HSE06 hybrid DFT run on monoclinic ZrO2 (P2_1/c, no. 14), substitutional scandium on the zirconium site neighboring substitutional chlorine on the oxygen site, charge -1, spin 1/2, on the O site with 3 Zr at a mean 2.09 Å, about C1 symmetry, nucleus: Zr with 7 O at 2.05 to 2.30 Å, 3.29 Å from the atom with the most spin (remark: hardly checked against measurements for such a metal; the orbital term is left out, and may be large; the isotropic part lacks core polarization) finished: b(⁹¹Zr) (axial hf coupling, A∥ = a + 2b) = -0.82 MHz